DFT results

transition state of the gas-phase reaction CoCp(CO)2 + SiH(NH2)3 → CoH(CO)2 + Si(NH2)3(cyclo[CHCHCHCHCH]), triplet path; second reactant: a molecular model of a hydride on nitride; surface modeled: silicon nitride
functional: ωB97X-D3(BJ)
remark: another of the model's groups binds in the highest saddle, which may lie too low
C-Si Mayer bond order (additional bond between the two reactants): 0.16
total Hirshfeld charge on the first reactant's atoms: 0.01 e
net spin population on the first reactant's atoms: 1.88